Simulation summary

compound  space group  theory  V/N [Å^3/atom]
NbFeP  Pnma  DFT (r2SCAN)  12.6